Formula & System & Method & Remark & Bader charge of C (ground state) [e] & Bader charge of C (with the core hole, counting its charge) [e] & Adsorbate's gain of Bader electrons with the core hole (which overstates the charge transfer) & Range of the initial-state C 1s shifts over the like atoms (highest less lowest) [eV] \\
\hline
InP(110) (clean surface) & C atom (bonded to H, 2 C and Hf; one of 5 alike) of intact adsorbed HfCp(NMe2)3, coverage 0.68 per nm² & r2SCAN on r2SCAN+rVV10 geometries & - & -0.15 & -1.27 & 0.13 & 0.22 \\
β-Si₃N₄(0001) slab terminated by 6.0 NH₂ and 6.0 NH per square nanometer of surface & C atom (in C9H24N3Zr; bonded to 2 H, N and C; one of 3 alike) of the adsorbed product of the step N-H* + Zr(NEtMe)4 → N-Zr(NEtMe)3* + HNEtMe, coverage 0.67 per nm² & r2SCAN on r2SCAN+rVV10 geometries & the product may have lower forms & 0.39 & -0.74 & 0.12 & 0.21 \\